Simulation summary

compound & symmetry & functional & result \\
\hline
ZnTiN$_2$ & I$\bar{4}$2d & r2SCAN shifted to the HSE06 gap & n(0) 2.60; clamped-ion dielectric permittivity ε(∞) 6.78; index of refraction at 589 nm 2.75; zero-frequency electronic birefringence Δn(0) 0.063; Δn at 589 nm 0.078; ν$_d$ 15 \\
Ru$_2$AlP & P4/mmm & DFT-r2SCAN & Re(ε) at 633 nm 10; imaginary part of the dielectric function at 633 nm 11 \\
Zr$_2$TiGa$_2$ & P4/mbm & DFT-r2SCAN & size of the Ti NMR quadrupolar coupling C$_Q$ 12.8 MHz; highest zero-field quadrupole resonance frequency of the Ti nuclei 2.73 MHz; principal EFG component V$_{zz}$ at the Ga site -2.58 ×10²¹ V/m²; η of the EFG at Ga 0.05; size of the Ga NMR quadrupolar coupling C$_Q$ 10.7 MHz; highest zero-field quadrupole resonance frequency of the Ga nuclei 5.33 MHz \\
TlAl(SO$_4$)$_2$ & P$\bar{3}$m1 & r2SCAN shifted to the HSE06 gap+SOC & ordinary refractive index at 589 nm 1.65; real part of the refractive index for E ∥ c at 589 nm 1.66 \\
SrGe & Cmcm & DFT-r2SCAN & ρλ along the worst axis 78.1 ×10⁻¹⁶ Ω m² \\
RbTl$_2$MoF$_6$ & P2$_1$/c & r2SCAN+U & out-of-plane (⊥ ab) electron effective mass m* 0.43 m0; electron effective mass along a 0.65 m0; m$_e$*[010] 0.72 m0 \\
Y$_4$PdAg$_3$ & P4/mmm & DFT-r2SCAN & rigidity modulus 29.3 GPa; tensile modulus 78.0 GPa; Poisson's ratio 0.33; D$_{calc}$ 7.03 g cm⁻³; bulk modulus B 77.6 GPa; A$_U$ 0.05 \\
Ti$_2$CoRh & Fm$\bar{3}$m & DFT-r2SCAN & imaginary dielectric function ε$_2$ (interband only) at 3 eV 24; imaginary dielectric function ε$_2$ (interband only) at 5 eV 12 \\